Computed values

Task: estimate the r2SCAN meta-GGA result for SrIn2S4 (Cmcm).
Answer: hole mass along the a-axis 1.1 m_e, m$_{h}$* (∥ c) 2.0 m_e and effective hole mass parallel to b 2.5 m_e

Task: estimate the r2SCAN+rVV10 result for Fr2 O2 (Immm).
Answer: m$_{h}$* (∥ c) 1.1 m_e, effective hole mass parallel to b 1.5 m_e and hole mass along the a-axis 2.9 m_e

Task: estimate the r2SCAN+rVV10 result for Bi1 In1 Na2 Te4 (P2/m).
Answer: effective hole mass parallel to b 0.37 m_e, hole effective mass at 2° from the a* axis 0.66 m_e and hole effective mass at 2° from the c axis 2.1 m_e

Task: estimate the r2SCAN+rVV10 result for Rb2 S2 (Immm).
Answer: hole mass along the a-axis 1.6 m_e, effective hole mass parallel to b 3.0 m_e and m$_{h}$* (∥ c) 3.4 m_e

Task: estimate the r2SCAN meta-GGA result for F5 Sb1 Sn1 (Cc).
Answer: effective hole mass parallel to b 1.6 m_e, m*$_{h}$ (9° off [101]) 1.7 m_e and m*$_{h}$ (19° off [10$\bar{1}$]) 6.7 m_e

Task: estimate the r2SCAN meta-GGA result for Cs1 Cu1 O8 S2 (C2/m).
Answer: effective hole mass parallel to b 1.7 m_e and m$_{h}$* (3° from a) 6.8 m_e

Task: estimate the r2SCAN+rVV10 result for Cd1 Li1 Se3 Tl1 (Cm).
Answer: effective hole mass parallel to b 0.62 m_e, hole effective mass at 13° from the c axis 0.82 m_e and hole effective mass at 13° from the a* axis 1.7 m_e

Task: estimate the r2SCAN+rVV10 result for I2 K1 Li1 (Cmcm).
Answer: m$_{h}$* (∥ c) 0.49 m_e, effective hole mass parallel to b 2.9 m_e and hole mass along the a-axis 7.0 m_e

Q: What does r2SCAN+rVV10 give for Hg1 Mg2 Te3 (Cc)?
A: The hole mass 10° off the ab-plane normal is 0.54 m_e, the m$_{h}$* (10° from a) is 0.92 m_e and the effective hole mass parallel to b is 1.2 m_e.

Q: What does r2SCAN+rVV10 give for Pa1 S6 Tl2 Tm2 (C2/m)?
A: The effective hole mass parallel to b is 33 m_e and the m$_{h}$* (3° from a) is 41 m_e.

Task: estimate the r2SCAN meta-GGA result for In2 K4 O21 Si8 (P2$_{1}$/c).
Answer: m$_{h}$* (2° from a) 8.7 m_e

Task: estimate the r2SCAN meta-GGA result for C1 Dy1 F2 Sm1 (P3m1).
Answer: in-plane (ab) hole effective mass 1.8 m_e and m$_{h}$* (∥ c) 12 m_e

Task: estimate the r2SCAN meta-GGA result for Cr1 O8 Rb3 (I$\bar{4}$2m).
Answer: in-plane (ab) hole effective mass 5.3 m_e

Q: What does r2SCAN+rVV10 give for Cd1 Cl6 Cs2 Cu1 (I4/mmm)?
A: The in-plane (ab) hole effective mass is 1.1 m_e and the m$_{h}$* (∥ c) is 1.0 m_e.

Q: What does r2SCAN meta-GGA give for cerussite (PbCO$_{3}$)?
A: The m$_{h}$* (∥ c) is 1.2 m_e, the effective hole mass parallel to b is 1.7 m_e and the hole mass along the a-axis is 4.7 m_e.

Q: What does r2SCAN+U+rVV10 give for CsBiCo2Br8 (R-3)?
A: The in-plane (ab) hole effective mass is 4.7 m_e.

Task: estimate the r2SCAN+rVV10 result for Br1 I2 P1 Zn3 (Pm).
Answer: effective hole mass parallel to b 0.22 m_e, m$_{h}$* (2° from a) 1.6 m_e and hole mass 2° off the ab-plane normal 7.0 m_e

Q: What does r2SCAN meta-GGA give for O6 P1 Sc1 Zn2 (C2/c)?
A: The hole effective mass m$_{h}$* normal to the (001) plane is 0.77 m_e, the effective hole mass parallel to b is 3.6 m_e and the hole mass along the a-axis is 6.0 m_e.

Q: What does r2SCAN+U give for Br1 F2 Mn1 Na1 (P2$_{1}$/m)?
A: The effective hole mass parallel to b is 10 m_e, the hole mass 3° off the ab-plane normal is 17 m_e and the m$_{h}$* (3° from a) is 30 m_e.

Q: What does r2SCAN meta-GGA give for Cl6 Ir1 Li2 (Pnnm)?
A: The effective hole mass parallel to b is 1.6 m_e, the hole mass along the a-axis is 2.3 m_e and the m$_{h}$* (∥ c) is 23 m_e.

Q: What does r2SCAN+rVV10 give for CsTlSe4 (Cm)?
A: The effective hole mass parallel to b is 0.73 m_e, the hole effective mass at 18° from the c axis is 1.2 m_e and the hole effective mass at 18° from the a* axis is 2.4 m_e.

Q: What does r2SCAN+rVV10 give for C$_{4}$HBr$_{2}$NO$_{2}$ (P2$_{1}$/c)?
A: The m$_{h}$* (∥ c) is 1.4 m_e, the effective hole mass parallel to b is 3.6 m_e and the m$_{h}$* normal to the bc plane is 11 m_e.

Q: What does r2SCAN+rVV10 give for C8H20N14Ni (P-1)?
A: The m$_{h}$* along [111] is 1.9 m_e and the m*$_{h}$ (12° off [10$\bar{1}$]) is 22 m_e.

Task: estimate the r2SCAN meta-GGA result for Ca1 Li2 O6 Pu1 (R$\bar{3}$).
Answer: in-plane (ab) hole effective mass 4.5 m_e and m$_{h}$* (∥ c) 6.1 m_e

Q: What does r2SCAN+rVV10 give for C$_{8}$H$_{16}$N$_{6}$NiO$_{4}$ (P2$_{1}$/c)?
A: The effective hole mass parallel to b is 24 m_e.

Task: estimate the r2SCAN+rVV10 result for C20H20CoN6O10 (P-1).
Answer: m$_{h}$* (5° from a) 50 m_e

Task: estimate the r2SCAN+U result for BeNiPdO4 (Imma).
Answer: hole mass along the a-axis 0.85 m_e and effective hole mass parallel to b 5.5 m_e

Q: What does r2SCAN meta-GGA give for shandite Co$_{3}$InSnS$_{2}$?
A: The in-plane (ab) hole effective mass is 1.4 m_e and the m$_{h}$* (∥ c) is 0.63 m_e.

Q: What does r2SCAN+rVV10 give for RbLuHgS3 (Cmcm)?
A: The hole mass along the a-axis is 0.42 m_e, the m$_{h}$* (∥ c) is 1.6 m_e and the effective hole mass parallel to b is 7.4 m_e.

Q: What does r2SCAN+rVV10 give for C$_{26}$H$_{26}$Br$_{2}$N$_{4}$O$_{2}$ (P$\bar{1}$)?
A: The m$_{h}$* (2° from a) is 2.4 m_e and the m$_{h}$* (7° from b) is 44 m_e.

Q: What does r2SCAN meta-GGA give for As1 Mg1 N1 Th1 (R$\bar{3}$m)?
A: The in-plane (ab) hole effective mass is 1.2 m_e and the m$_{h}$* (∥ c) is 2.4 m_e.

Q: What does r2SCAN+U+rVV10 give for Cl3 F1 Fe2 (C2/m)?
A: The effective hole mass parallel to b is 9.6 m_e.